* Ag2In, (101) film, about 8 Å thick ({610} on the underlying cubic axes), with Au for the outermost In: hybrid DFT (HSE06) workfunction 4.3 eV
* Ti5Au2Al in #139, (100) surface, slab thickness = 10.0 Å: r2SCAN+SOC workfunction 4.1 eV
* SnSb3Te6, sheet: r2SCAN+D3(BJ)-ATM workfunction 4.9 eV
* Ag3CuAl3 in #107, (110) surface, slab thickness = 8.4 Å: hybrid DFT (HSE06) (remark: doubtful: the k-mesh, or the interpolation on it, may be too coarse) workfunction 4.4 eV
* Ti3TaNb, film with its surfaces parallel to the (110) planes, thickness ≈ 10 Å, indices referred to the ordered cell: DFT (PBEsol) workfunction 3.7 eV
* NbNi2Al5 in #139, (100) surface, slab thickness = 9.8 Å: EV93 workfunction 4.1 eV
* Hf3PtS4Te4 in #10, two-dimensional crystal, 1 layer thick: DFT-LDA (remark: doubtful) workfunction 5.1 eV
* CoCrP2 in #11, (001) surface, slab thickness = 5.8 Å: DFT (PBEsol) workfunction 5.3 eV
* AgCuTeO in P4/nmm, (100) surface, 3.8 Å film: DFT (r2SCAN) workfunction 5.1 eV
* Pd2Ag7 in #162, (10-10) surface, slab thickness = 8.5 Å: DFT (r2SCAN) workfunction 4.1 eV
* Cu2GaAsSe4 in #121, (100) surface, slab thickness = 11.4 Å: DFT (r2SCAN) workfunction 5.7 eV
* Mg3Sc4Al in P4/mmm, (110) surface, 12.3 Å film: DFT (r2SCAN) workfunction 3.9 eV